Calculated properties

Compound & Theory & Remark & Standard deviation over sites of the reaction energy per H of filling the vacancy from H2 gas (charge 0 when empty and +1 when filled, Fermi level at the conduction band minimum) [eV] & Standard deviation over sites of the reaction energy per H of filling the vacancy from H2 gas (charge +2 when empty and +1 when filled, Fermi level at the conduction band minimum) [eV] \\
\hline
an O vacancy holding one H in amorphous In-Sn oxide (In:Sn = 5:1) & DFT (r2SCAN) & a learned potential made the glass; not checked against measurements & 0.97 & 0.41 \\